First-principles data

## InSc$_{2}$N$_{3}$ (Pmmn, #59), (010) surface, film 9.1 angstroms in thickness
BEEF-vdW results
ionization energy: 4.1 eV

## Pt$_{3}$CaB (P$\bar{3}$1m, #162), B$_{i}^{×}$, 30-atom supercell
mBEEF results
N(E) within ~0.4 eV of E$_{F}$: 0.310 states/eV per atom

## Pt$_{8}$Ta (I4/mmm, #139), (001) surface, film 7.8 angstroms in thickness
LDA results
computed E$_{g}$: 0.0 eV

## SrAg2GeSi (I4mm), (100) surface, 6.6 Å film
vdW-DF2 results
remark: doubtful: it includes the strain energy of another functional's geometry
surface energy σ: 0.7 J/m²

## ZrSn2S3Se3 (P3m1), As substituting for S (site 3 of 3), 1 in 12
HSE06+D3(BJ) results
remark: doubtful: the run may have ended in a false, metastable or unconverged electronic or spin state
computed largest eigenvalue gap in the neighborhood of the Fermi level: 0.745 eV
computed HOMO-LUMO gap: 0.000 eV

## Bi$_{2}$Mg$_{4}$Ba$_{4}$SbAsH$_{4}$ (Pm, #6)
r2SCAN results
heat of formation: -0.9 eV atom⁻¹

## Bi$_{5}$ZnSr$_{8}$ (I$\bar{4}$, #82), Bi$_{i}^{×}$, 28-atom supercell
r2SCAN+SOC results
remark: doubtful: a label or description may not fit the structure that was computed
N(E) within ~0.4 eV of E$_{F}$: 0.246 states/eV per atom

## Ni$_{2}$Pt$_{2}$Fe (R3m, #160), (11$\bar{2}$0) surface, film 9.3 angstroms in thickness
PBEsol results
net spin moment: 0.9 μB/atom

## Al$_{3}$Ag$_{2}$Ni (P$\bar{6}$m2, #187)
HSE06 results
N(E) within ~0.4 eV of E$_{F}$: 0.222 states/eV per atom

## ordered Ga$_{0.625}$Al$_{0.375}$As$_{0.875}$Sb$_{0.125}$ (Pm, #6), Be$_{Al}$ (site 1 of 3), 1-in-6 replacement
HSE06 results
substitution energy E$_{sub}$: 1.3 eV

## Pb4SnS5 (C2/m), (100) surface, 12.0 Å film
r2SCAN results
ionization energy: 4.8 eV

## VTa$_{4}$N$_{5}$ (P$\bar{6}$m2, #187), B$_{i}^{×}$, 40-atom supercell
r2SCAN+D3(BJ) results
N(E) within ~0.4 eV of E$_{F}$: 0.179 states/eV per atom

## CaLa2SnN (P2/m), C substituting for N, 1 in 6
r2SCAN results
N(E) within ~0.4 eV of E$_{F}$: 0.410 states/eV per atom

## Au$_{4}$RhY$_{5}$ (P4/mmm, #123), (110) surface, film 7.5 angstroms in thickness
LDA results
remark: doubtful: it includes the strain energy of another functional's geometry
surface energy σ: 1.4 J/m²

## Cu2Te (Cmcm)
r2SCAN+D3(BJ) results
N(E) within ~0.4 eV of E$_{F}$: 0.392 states/eV per atom

## palmierite-type Ba$_{3}$P$_{2}$O$_{8}$, As$_{P}$, 1-in-8 replacement
LDA results
computed largest eigenvalue gap in the neighborhood of the Fermi level: 5.080 eV
computed HOMO-LUMO gap: 5.080 eV